Zn2SnSb2Te6 (R3m, rhombohedral)
functional: rev-vdW-DF2
volume per atom: 31.8 Å³ per atom

GaCuCs2Cl6 (Fm-3m, cubic)
functional: DFT (PBE)
volume per atom: 26.3 Å³ per atom

Ti2ZrHfO8 (C222, orthorhombic), -2% biaxial strain in the (100) plane
functional: CHGNet 0.3.0 (machine-learned potential)
strain energy: 4.754 meV per atom
average in-plane stress (σ_xx + σ_yy)/2 (tensile > 0): -2.903 GPa

Au8O3S (P-42m), -0.8% biaxial strain in the (001) plane
functional: PW91
electron effective mass: 0.61 m0

Ni3Pd (C2/m, monoclinic)
functional: MACE-MPA-0 (machine-learned potential)
ΔH_f: 0.03 eV/atom

PdHfSi (Pnma, orthorhombic), +0.75% shear strain between [001] and [010]
functional: PET-MAD-S 1.6 (machine-learned potential)
strain energy: 0.273 meV per atom
shearing stress (τ): 0.717 GPa

Al6PAs5 (P3m1)
functional: GFN1-xTB (tight binding)
elastic constant C44: 25.53 GPa
Voigt-Reuss-Hill Poisson ratio ν_VRH: 0.312
empirical Vickers hardness estimate: 4.428 GPa
v_L (polycrystal): 5.437 km/s
transverse sound velocity v_t of the polycrystalline aggregate: 2.839 km/s
Debye temperature from elastic constants: 339.6 K

AgIrMoW (Pmm2, orthorhombic), +0.8% uniaxial strain along [100]
functional: PET-OMat-S (machine-learned potential)
volume per atom: 15.7 Å³ per atom

Y4LaN5 (R-3m, rhombohedral), +2% biaxial strain in the (0001) plane, other dimensions held
functional: DFT (PBE)
strain energy: 13.58 meV per atom
average in-plane stress (σ_xx + σ_yy)/2 (tensile > 0): 6.732 GPa

InCe3 (Pm-3m, cubic), -0.75% biaxial strain in the (110) plane
functional: DFT (PBEsol)
electronic density of states near the Fermi level (within about 0.2 eV): 3.281 states/eV per atom
average band velocity magnitude at E_F: 1.238 10⁵ m/s
spin polarization ratio near the Fermi energy: 32.10 %
largest atomic spin magnetic moment: 0.541 μ_B
strain energy: 1.393 meV per atom
average in-plane stress (σ_xx + σ_yy)/2 (tensile > 0): -0.862 GPa

NbTaSc2O8 (I-4, tetragonal), -2% biaxial strain in the (001) plane
functional: DFT (PBEsol)
hole effective mass (harmonic mean over directions): 1.531 m0
strain energy: 12.78 meV per atom
average in-plane stress (σ_xx + σ_yy)/2 (tensile > 0): -9.903 GPa

SnPbSSe (R3m, rhombohedral), -0.8% biaxial strain in the (0001) plane
functional: PET-MAD-S 1.6 (machine-learned potential)
strain energy: 0.762 meV per atom
average in-plane stress (σ_xx + σ_yy)/2 (tensile > 0): -0.554 GPa